DFT results

Compound; Symmetry; Case; Theory; Remark; Weakest principal silicon-29 hyperfine coupling [MHz]; Middle principal silicon-29 HFC value by magnitude [MHz]; Largest-magnitude principal component of A(²⁹Si) [MHz]
diamond cubic Si; Fd3̄m; B on a lattice site neighboring interstitial Fe, charge +1, spin 2, about Cs symmetry, nucleus: Si with 1 B at 2.17 Å, 3 Si at 2.37 to 2.47 Å and 1 Fe at 2.54 Å, 2.54 Å from the atom with the most spin, mean of 2 alike; HSE06; the isotropic part lacks core polarization; -2.63; -2.78; -9.29